Simulation summary

crystal; case; method; remark; work function with the adsorbate [eV]
O-precovered Ru(0001) (0.25 ML, hcp sites, 2×2); intact adsorbed trimethyl(pyrrolidino)silane, coverage 0.99 per nm²; r²SCAN on r²SCAN+rVV10 geometries; -; 4.06
Ir(111), with a quarter layer of O in fcc hollows (2×2); intact adsorbed Si2Cl6, coverage 0.98 per nm²; r²SCAN on r²SCAN+rVV10 geometries; at best metastable, as a reacted form is lower; 5.31
adsorbate-free Mo(110); adsorbed product of the step HfCl4 → HfCl3* + Cl*, coverage 0.89 per nm²; r²SCAN on r²SCAN+rVV10 geometries; the product may have lower forms; 4.71